Formula, System, Method, Remark, Electron-impact total ionization cross section (TICS) at 10 eV [Å²], Electron-impact total ionization cross section (TICS) at 12 eV [Å²], Electron-impact total ionization cross section (TICS) at 15 eV [Å²], Electron-impact total ionization cross section (TICS) at 20 eV [Å²], Electron-impact total ionization cross section (TICS) at 30 eV [Å²], Electron-impact total ionization cross section (TICS) at 50 eV [Å²]
gaseous W(tBu)Cl5, name: (tert-butyl)pentachlorotungsten, binary-encounter-Bethe (BEB) theory on Hartree-Fock orbitals with an ωB97M-V threshold, not checked against measurements; Hartree-Fock's electronic state may differ from DFT's, 0.0706, 0.443, 2.85, 9.57, 19.3, 27.4